Computed values

[r²SCAN+rVV10] TaNbW2Se8 (#156), neutral Se-site vacancy (site 2 of 8), 36-atom cell: N(E) within ~0.4 eV of E_F = 0.385 states/eV per atom
[DFT-r2SCAN] WPt4Cu3 (#139), (100) surface, 7.8 Å film: ⟨d_NN⟩ = 2.595 angstrom, slab thickness d between the centres of the outermost atoms = 6.052 angstrom, separation of the closest pair of atoms = 2.541 angstrom
[DFT (LDA)] SrSnS3 (#148), Sn-site Sb, 1 in 6 (remark: doubtful: it includes the strain energy of another functional's geometry): substitution energy = 1.02 eV
[r²SCAN+D3(BJ)-ATM] Mg2Cd4Se5Te (#1), Se-site As (site 5 of 5), 1 in 20 (remark: doubtful: it includes the strain energy of another functional's geometry): substitution energy = 2.53 eV
[DFT-HSE06] Sc3Zn8Al (#160), Al-site Sn, 1 in 4: N(E) within ~0.4 eV of E_F = 0.514 states/eV per atom
[DFT-r2SCAN] HfTa2WC4 (#160), Ta-site Zr (site 3 of 4), 6.25% Zr: lattice constant a = 3.169 angstrom, cell length c = 62.13 angstrom, ⟨d_NN⟩ (dopant site, 6-fold coordination) = 2.285 angstrom, change in cell volume per atom = 0.628 %
[DFT-HSE06] NaSrLaBr6 (P3), neutral H interstitial, 27-atom cell (remark: doubtful: two programs disagree under PBEsol): computed largest energy gap near the Fermi level = 2.638 eV, largest atomic spin magnetic moment = 0.627 Bohr magnetons
[DFT-r2SCAN] TiPo (#194), (11-20) surface, 3.7 Å film: E_surf = 0.35 J/m²
[r²SCAN+SOC] CaAu2GaAl (#119), (100) surface, 4.1 Å film (remark: doubtful: it includes the strain energy of another functional's geometry): E_surf = 1.10 J/m²
[DFT-PBEsol] MnCuFe3Al3 (#44): volume = 11.6 Å³/atom
[MACE-MPA-0 (machine-learned potential)] zircon-type YbAsO4: Hill-averaged shear modulus G_H = 18.80 GPa, VRH Young's modulus = 52.64 GPa, C11 = 126.0 GPa, C12 = 55.95 GPa, C13 = 61.09 GPa, C33 = 195.2 GPa
[r²SCAN-L] Sc2Pd3Al (#164), (10-10) surface, 11.7 Å film (remark: doubtful: it includes the strain energy of another functional's geometry): E_surf = 1.42 J/m²